Within r²SCAN-D4//ωB97X-D3(BJ), gaseous HfEt(NMe2) (name: (dimethylamido)(ethyl)hafnium) (remark: not checked against measurements; more diffuse functions might bind the anion more) is found to have a vertical photodetachment energy of the anion of 0.35 eV.

gaseous SiMe3I (name: iodotrimethylsilane) was studied in CCSD(T)//ωB97X-D3(BJ) (remark: not checked against measurements; the ion is at best metastable), where its negative-ion vertical detachment energy (ion made up of loosely held fragments) equals 3.32 eV.

gaseous ZrF4(NMe3) (name: tetrafluoro(trimethylamine)zirconium) was studied in ωB97M-V//ωB97X-D3(BJ) (remark: not checked against measurements; the ion is at best metastable), where its vertical photodetachment energy of the anion equals 0.83 eV.

Within CCSD(T)//ωB97X-D3(BJ), gaseous IrS2 (name: iridium disulfide) (remark: not checked against measurements; spin-contaminated) is found to have a vertical photodetachment energy of the anion of 3.31 eV.

Within r²SCAN-D4//ωB97X-D3(BJ), gaseous SbI2 (name: antimony diiodide) (remark: not checked against measurements; a ground state's spin is unsure; probably a little low, as the bonds to iodine come out too short) is found to have a vertical photodetachment energy of the anion of 3.28 eV.

Within PBE0-D3(BJ)//ωB97X-D3(BJ), gaseous FeH2(CO)4 (name: tetracarbonyldihydridoiron) (remark: not checked against measurements; the double hybrid and the other functionals disagree) is found to have a vertical detachment energy of the isomerized anion of 2.84 eV.

gaseous Cu(dmap)2 (name: bis(1-dimethylamino-2-propoxo)copper) was studied in r²SCAN-D4//ωB97X-D3(BJ) (remark: not checked against measurements; the double hybrid and the other functionals disagree), where its vertical detachment energy of the isomerized anion equals 2.19 eV.

Within B2GP-PLYP-D3(BJ)//ωB97X-D3(BJ), gaseous HfH2F (name: fluorodihydridohafnium) (remark: not checked against measurements) is found to have a vertical photodetachment energy of the anion of 0.76 eV.

Within PBE0-D3(BJ)//ωB97X-D3(BJ), gaseous NiI (name: nickel monoiodide) (remark: not checked against measurements; the double hybrid and the other functionals disagree; a ground state's spin is unsure; probably a little low, as the bonds to iodine come out too short) is found to have a vertical photodetachment energy of the anion of 1.55 eV.

Within B2GP-PLYP-D3(BJ)//ωB97X-D3(BJ), gaseous Si(vinyl)F3 (name: trifluoro(vinyl)silane) (remark: not checked against measurements; the ion is at best metastable) is found to have a vertical photodetachment energy of the anion of 0.27 eV.

gaseous PtOF (name: fluorooxoplatinum) was studied in B2GP-PLYP-D3(BJ)//ωB97X-D3(BJ) (remark: not checked against measurements), where its vertical photodetachment energy of the anion equals 3.83 eV.

gaseous ZrH2Cl (name: chlorodihydridozirconium) was studied in B2GP-PLYP-D3(BJ)//ωB97X-D3(BJ) (remark: not checked against measurements; a ground state's spin is unsure), where its vertical photodetachment energy of the anion equals 1.14 eV.